Calculated properties

crystal; functional; remark; result
amorphous Fe66Co23P11; r²SCAN; "a learned potential made the glass; some cells are partly ordered"; density ρ 7.60 g/cc
amorphous Hf90La10 oxide; r2SCAN+rVV10; a learned potential made the glass; "optical relative permittivity ε_opt 4.35; static dielectric constant (electronic + ionic) 20.6"
zirconium barium oxide glass (Zr₀.₈₁Ba₀.₁₉O₁.₈₁); r2SCAN+rVV10; "a learned potential made the glass; this method failed its lab check; its conductivities tend to be low"; k_AF (T = 600 K) 0.933 W m-1 K-1
tantalum titanium oxide glass (Ti/(Ta+Ti) = 0.29); r2SCAN+rVV10; a learned potential made the glass; "optical relative permittivity ε_opt 4.57; static dielectric constant (electronic + ionic) 22.6"